Calculated properties

Compound & Symmetry & System & Theory & Remark & Result \\
\hline
Zr$_{6}$HfSc & Amm2 & point defect Nb$_{\mathrm{Hf}}$, 1 in 4 & PBEsol & - & electronic density of states near the Fermi level (within about 0.4 eV) 1.035 states/eV per atom \\
RuSrSi$_{3}$ & I4mm & point defect Al$_{\mathrm{Si}}$ (4-fold site), 1 in 27 & PBEsol & - & electronic density of states near the Fermi level (within about 0.4 eV) 0.494 states/eV per atom \\
Ni$_{2}$Pt$_{3}$Co$_{3}$ & Immm & (010) surface, 9.3 Å film & PBEsol & - & work function Φ 5.2 eV \\
TiNbSi4 & C2/m & (110) surface, 10.2 Å film & r2SCAN+D3(BJ) & - & work function Φ 3.6 eV \\
Co$_{5}$NbTi$_{4}$ & P4/mmm & - & PBEsol & doubtful & electronic density of states near the Fermi level (within about 0.2 eV) 0.947 states/eV per atom \\
Rh$_{8}$W$_{3}$V & C2/m & - & PBEsol+DMFT & - & largest persistent d-electron local moment in the paramagnet 0.241 Bohr magnetons; maximum short-time (τ = 0) d-shell moment 1.824 Bohr magnetons; quasiparticle mass enhancement 1.125 \\
GaIn$_{5}$P$_{2}$As$_{4}$ & P3m1 & point defect Zn$_{\mathrm{Ga}}$, 1 in 4 & PBEsol & - & calculated E$_{LUMO}$ − E$_{HOMO}$ 0.000 eV \\
zeta′-SnAu$_{5}$ & - & point defect In$_{\mathrm{Au}}$ (next to 10 Au and 2 Sn), 1 in 20 & r2SCAN & doubtful & electronic density of states near the Fermi level (within about 0.4 eV) 0.237 states/eV per atom \\
ZnRu$_{6}$Si$_{5}$ & C2/m & point defect Pb$_{\mathrm{Si}}$ (site 1 of 3), 1 in 10 & r2SCAN+rVV10 & - & ΔE$_{sub}$ 3.8 eV \\
Co$_{3}$RhMn$_{4}$ & I4/mmm & (100) surface, 10.1 Å film & r2SCAN+rVV10 & - & work function Φ 4.4 eV \\
GeSi7 & Pmma & neutral Si-on-Ge antisite, 32-atom cell, Si-rich & LDA & doubtful: it includes the strain energy of another functional's geometry & E$_{f}$ 0.0 eV \\
TiNb$_{2}$Ta$_{4}$C$_{7}$ & Cm & point defect Ta$_{\mathrm{Nb}}$[0] (site 2 of 2), 42-atom cell, from the pure elements & PBEsol & - & E$_{f}$ -0.1 eV \\
Rh$_{3}$NbTi$_{2}$ & P4/mmm & point defect V$_{\mathrm{Nb}}$[0], 24-atom cell, from the pure elements & r2SCAN+SOC & doubtful: it includes the strain energy of another functional's geometry & E$_{f}$ 2.2 eV \\
CuPt$_{2}$Co$_{2}$ & Imm2 & - & GAM & - & magnetic moment per atom 0.9 μB/atom \\
CdLiBO$_{3}$ & P$\bar{1}$ & (110) surface, 4.4 Å film & r2SCAN+D3(BJ) & - & EA 2.6 eV \\
Pt$_{3}$Te$_{8}$ & R$\bar{3}$ & point defect H$_{\mathrm{i}}$[0], 33-atom cell & SCAN+rVV10 & - & electronic density of states near the Fermi level (within about 0.4 eV) 0.426 states/eV per atom \\
Zn$_{3}$LaCa$_{2}$ & P4/mmm & (110) surface, 10.2 Å film & PET-MAD-S 1.6 (machine-learned potential) & - & surface energy 0.8 J m⁻² \\
CuSn2 & Pnma & (001) surface, 11.7 Å film & HISS+SOC & - & calculated band gap E$_{g}$ 0.0 eV \\
CdSiN$_{2}$ & Pna2$_{1}$ & (010) surface, 16.7 Å film & r2SCAN & - & ionization potential (IP) 5.7 eV \\
Co$_{4}$UB & P6/mmm & point defect S$_{\mathrm{B}}$, 25% S & r2SCAN & doubtful & electronic density of states near the Fermi level (within about 0.4 eV) 0.915 states/eV per atom; DOS spin polarization near E$_{F}$ -52.26 %; M$_{tot}$ per cell 4.322 Bohr magnetons; maximum local spin moment 2.378 Bohr magnetons \\
BiTeSe4 & P-1 & - & r2SCAN+D3(BJ) & - & enthalpy of formation -0.1 eV/atom \\
Cr2Se2ClI & Pmm2 & sheet, 1 layer & r2SCAN+rVV10 & doubtful & EA 5.9 eV \\
AuSbTe & C2/c & - & HSE12 & - & calculated minimum direct energy gap 0.981 eV \\
Cu2In2SiS6 & Cc & neutral In vacancy (site 1 of 2), 44-atom cell, from the pure elements & PBEsol & - & E$_{f}$ 2.8 eV \\
LaRuCoB2 & I-4m2 & (100) surface, 7.5 Å film & HSE06 & - & electronic density of states near the Fermi level (within about 0.2 eV) 0.354 states/eV per atom \\
ordered MgSn$_{0.5}$Ge$_{0.5}$O$_{3}$ & C2/m & - & PBEsol & doubtful & hole effective mass (harmonic mean over directions) 1.949 m₀ \\
PtIrLa$_{3}$ & C2/m & - & BEEF-vdW & - & electronic density of states near the Fermi level (within about 0.4 eV) 0.789 states/eV per atom \\
Al$_{2}$Hf$_{8}$C$_{3}$N$_{3}$ & P$\bar{3}$m1 & point defect P$_{\mathrm{N}}$ (site 2 of 2), 1 in 9 & TM & doubtful: it includes the strain energy of another functional's geometry & ΔE$_{sub}$ 2.7 eV \\
VMo3 & Immm & (010) surface, 8.7 Å film & PET-MAD-S 1.6 (machine-learned potential) & - & surface energy 3.0 J m⁻² \\
Al$_{8}$Cu$_{3}$Ag$_{2}$ & Cmmm & point defect V$_{\mathrm{Al}}$[0] (11-fold site), 26-atom cell & r2SCAN+rVV10 & - & electronic density of states near the Fermi level (within about 0.4 eV) 0.257 states/eV per atom \\
Cd$_{6}$S$_{5}$Se & R3 & point defect S$_{\mathrm{i}}$[0], 24-atom cell & HSE06 & - & calculated largest energy gap near the Fermi level 1.873 eV; calculated E$_{LUMO}$ − E$_{HOMO}$ 1.873 eV \\
M-type TaGdO$_{4}$ & - & (010) surface, 16.5 Å film & EV93 & - & magnetic moment per atom 1.2 μB/atom \\